Ta$_{6}$O (Fddd); r²SCAN; atomic volume: 16.3 Å³/atom
Zn$_{3}$TeO$_{6}$ (R$\bar{3}$); HSE; E$_{form}$: -1.33 eV/atom
Sb$_{6}$Te$_{2}$Se (R$\bar{3}$m); r²SCAN+rVV10; net magnetic moment μ: 0.00 μB per atom
InAl$_{2}$BiSb$_{2}$ (I$\bar{4}$m2); r²SCAN+rVV10; E$_{form}$: -0.13 eV/atom
Sn$_{4}$MoO$_{11}$(100) slab (P$\bar{1}$); r²SCAN; surface energy per unit area: 0.71 J/m^2
Ta2O3F3 (I213); GGA-PBEsol; atomic volume: 15.5 Å³/atom
TiSn$_{5}$O$_{12}$ (P$\bar{4}$2$_{1}$m); HSE; E$_{form}$: -1.93 eV/atom
Sr$_{2}$LaY$_{2}$Se$_{4}$I$_{2}$ (P3m1); r²SCAN+rVV10; calculated VBM–CBM gap: 0.00 eV
NbBeB (P6$_{3}$/mmc); r²SCAN; ρ$_{calc}$: 6.20 g cm⁻³; energy relative to competing phases: 12 meV/atom; cohesive energy E$_{c}$: 6.17 eV/atom; density of states at the Fermi energy: 0.12 per eV per atom
MnNb$_{3}$Se$_{6}$ (P6$_{3}$22); r²SCAN; largest atom-resolved magnetic moment: 4.22 Bohr magnetons; net magnetization: 0.24 T; spin polarization ratio at the Fermi energy (absolute value): 44 %; FM stabilisation energy against the most favourable competing order: 6 meV per magnetic atom
CaBi$_{2}$O$_{4}$ (C2/m); r²SCAN; E$_{form}$: -1.84 eV/atom
Cu$_{2}$ZnGe (Fm$\bar{3}$m); G₀W₀@r²SCAN; inelastic lifetime τ of 2 eV electrons in the G0W0 approximation: 11.9 fs; G0W0 electron inelastic scattering length at 2 eV: 14.8 nm; G0W0 electron inelastic scattering length at 5 eV: 3.8 nm; inelastic lifetime τ of 2 eV holes in the G0W0 approximation: 17.2 fs; hole λ$_{inel}$ (2 eV, G₀W₀): 14.0 nm
NiTaN$_{2}$ (C2/m); r²SCAN (remark: the magnetic order is undecided); net magnetic moment μ: 0.00 μB per atom
Ga$_{4}$Al$_{2}$Sb$_{5}$As (P3m1); r²SCAN+rVV10; bulk modulus: 59 GPa
Cu$_{3}$GaTe$_{2}$I$_{2}$ (P$\bar{4}$m2); r²SCAN with the gap of HSE06, with independent particles; k (film, λ = 248 nm): 1.70; real part of the film's complex refractive index at 248 nm: 2.88
W$_{2}$Re$_{4}$CN (P$\bar{6}$m2), gap: HSE06, wavelength: 365, period: 100, width: 30, height: 150; PBEsol, with independent particles; real part of the film's complex refractive index at 365 nm: 4.12; k (film, λ = 365 nm): 2.77
CdBe$_{3}$Te$_{4}$ (P$\bar{4}$m2), carriers: holes; a model fitted to full electron-phonon transport (PBEsol, on bands fitted to HSE06's, with spin-orbit coupling); p-type PF_max (averaged over directions, model fitted to full electron-phonon matrix elements): 8.4 μW/(cm K²)
Na9Be3B10O21(BO3) (R3); r²SCAN; atomic volume: 11.5 Å³/atom
CsB$_{2}$AsO$_{6}$ (Pna2$_{1}$); r²SCAN; atomic volume: 14.2 Å³/atom
Sr$_{3}$Cu$_{4}$O$_{8}$ (Ibam); r²SCAN+U; calculated VBM–CBM gap: 0.56 eV
half-Heusler ZrNiSn(111) slab (F$\bar{4}$3m), NM calculation; r²SCAN; surface energy per unit area: 1.89 J/m^2
Cd3Zn17O20 (Pm); Boltzmann equation in r²SCAN; fraction of the phonon thermal conductivity carried by interband tunneling at 300 K (r2SCAN BTE): 5.57 %; κ$_{L}$,max/κ$_{L}$,min (r2SCAN, 300 K): 1.5; lowest directional κ$_{L}$ at 300 K (r2SCAN): 9.55 W/mK; mean fractional phonon linewidth ⟨Γ/ω⟩ at T = 300 K from r²SCAN: 0.9 %; r2SCAN BTE lattice thermal conductivity at 300 K, averaged over x, y and z: 11.12 W/mK
CaTiSiO$_{5}$ (C2/c); HSE06+D3; E$_{form}$: -3.25 eV/atom; vs observed: CaTiSiO5 (titanite, P21/c): formation enthalpy = -2598 kJ/mol
Y$_{5}$In$_{2}$O$_{2}$ (Imma); r²SCAN; ρ$_{calc}$: 5.50 g cm⁻³; energy relative to competing phases: 81 meV/atom; cohesive energy E$_{c}$: 5.14 eV/atom; density of states at the Fermi energy: 0.44 per eV per atom
Li3AgPb2Te4 (P-3m1); r²SCAN+rVV10; net magnetic moment μ: 0.00 μB per atom
Ti2SnO6 (P-31m); Boltzmann equation in r²SCAN; fraction of the phonon thermal conductivity carried by interband tunneling at 300 K (r2SCAN BTE): 7.95 %; ratio of maximum to minimum directional lattice thermal conductivity at 300 K from the Boltzmann transport equation with the r2SCAN functional: 1.03; 300 K lattice thermal conductivity (LTC) in the lowest-κ direction from r2SCAN Boltzmann transport calculations: 7.73 W/mK; mean relative phonon linewidth at 300 K (BTE, r2SCAN): 5.70 %; orientationally averaged κ$_{lat}$ at 300 K from r2SCAN: 7.9 W/mK
Ba$_{4}$Bi$_{3}$CdO$_{12}$ (R$\bar{3}$c); r²SCAN; ρ$_{calc}$: 7.74 g cm⁻³; energy relative to competing phases: -43 meV/atom; cohesive energy E$_{c}$: 4.49 eV/atom; density of states at the Fermi energy: 0.08 per eV per atom
TiNb$_{2}$ (P$\bar{3}$m1); r²SCAN+D4; shear modulus μ: 37 GPa; Young's modulus: 103 GPa
AlV$_{2}$O$_{4}$ (I4$_{1}$/amd); r²SCAN+U; largest atom-resolved magnetic moment: 1.83 Bohr magnetons; net magnetization: 0.00 T; spin polarization ratio at the Fermi energy (absolute value): 0.00 %; FM stabilisation energy against the most favourable competing order: -191.8 meV per magnetic atom
K$_{4}$ZnSeS$_{2}$(001) slab (P2$_{1}$/c); r²SCAN; surface energy per unit area: 0.19 J/m^2
InGa3O6 (Cm), (40-1) surface; r²SCAN; surface energy per unit area: 1.00 J/m^2
Mg6Zn2NiO9 (P-3m1), temperature: 300, grain: 20; r²SCAN; four-phonon (4ph) share of scattering among the phonons responsible for heat transport at 300 K from the Peierls–Boltzmann equation in r2SCAN: 9.9 %; mean free path above which phonons carry half of the heat at 300 K (Boltzmann transport, r²SCAN): 11.3 nm